crystal & symmetry & case & method & remark & result & measured \\
\hline
Y$_2$AlN$_3$ & Immm & biaxial ε$_∥$ = +1.6%, (010) plane & LDA & - & computed smallest direct gap 0.955 eV & - \\
Na$_3$BiS$_4$ & I$\bar{4}$3m & in the Na$_3$SbS$_4$ lattice & HSE06 & - & computed smallest direct gap 1.975 eV & - \\
InSbO$_3$ & R3m & under an applied pressure of 6 GPa & LDA & - & computed smallest direct gap 3.451 eV & - \\
CsKAuP & P21/m & at 2 GPa & HSE06 & - & computed smallest direct gap 1.378 eV & - \\
YAlIn2N4 & P-42m & - & RS-DDH & - & computed smallest direct gap 2.376 eV & - \\
Mg2Sc2MoWO8 & C2/m & - & HSE06 & not the ground state & computed smallest direct gap 1.953 eV; highest spin moment of any atom 1.710 Bohr magnetons & - \\
Sr$_2$SeI$_2$ & P$\bar{3}$m1 & in the Sr$_2$TeI$_2$ lattice & HSE06+D3 & - & computed smallest direct gap 4.124 eV & - \\
hafnium germanate & Cmmm & under an applied pressure of 20 GPa & HSE06 & - & computed smallest direct gap 3.753 eV & - \\
cobalt phosphosulphide & Pmn2$_1$ & uniaxial [100] strain of -1% & MS-PBEl & - & computed smallest direct gap 1.255 eV & - \\
GeSi$_3$O$_8$ & C2/m & - & LDA & - & computed smallest direct gap 3.988 eV & - \\
KNa2ZnH5 & Immm & -1.5% biaxial strain in the (001) plane, other dimensions held & PBEsol+D3 & - & computed smallest direct gap 1.759 eV & - \\
B3 aluminium antimonide & - & uniaxial [111] strain of -1% & revPBE0 & - & computed smallest direct gap 2.876 eV & AlSb (F-43m): smallest direct gap = 2.22 eV (single crystal, 300 K, p-type, electroreflectance) \\
orthorhombic copper germanium selenide & - & biaxial ε$_∥$ = +1%, (010) plane & HSE12s & doubtful & computed smallest direct gap 0.290 eV & unstrained Cu2GeSe3 (Imm2): band gap = 0.8 eV \\
ScZnAlO$_4$ & R3m & uniaxial [0001] strain of +2.4% & PBEsol & - & computed smallest direct gap 3.054 eV & - \\
Cs$_3$KAu$_2$AsP & Pm & - & PBEsol0 & - & computed smallest direct gap 2.099 eV & - \\
Cd$_2$Zn$_3$O$_5$ & Cm & - & GW (G0W0@HSE06) & - & computed smallest direct gap 1.817 eV & Cd0.4Zn0.6O (alloy, wurtzite, P63mc): optical gap = 2.95 eV (direct, electrodeposited polycrystalline film, optical transmission) \\
Li$_2$LaBiTe$_4$ & P2/m & - & HSE06 & - & computed smallest direct gap 1.985 eV; hole conductivity effective mass (directional harmonic mean) 0.269 m₀ & - \\
plumbic oxide & C2/m & - & HSE06 & - & computed smallest direct gap 1.086 eV & - \\
Al2WO6 & P-31m & at 7.5 GPa & PBEsol & - & computed smallest direct gap 2.949 eV & - \\
MgLi$_2$SnSSe$_3$ & Cm & - & HSE06 & - & computed smallest direct gap 2.586 eV & - \\
InAl2N3 & P-3m1 & +3% uniaxial strain along [1-100] & B3LYP & - & computed smallest direct gap 4.333 eV & - \\
SrCaPBr & R3m & - & LDA & - & computed smallest direct gap 1.545 eV & - \\
monoclinic BeSSeTeZn2 & C2 & - & RS-DDH & - & computed smallest direct gap 2.713 eV & - \\
Mg$_2$H$_2$O$_3$ & P$\bar{3}$m1 & - & N12 & - & computed smallest direct gap 4.194 eV & - \\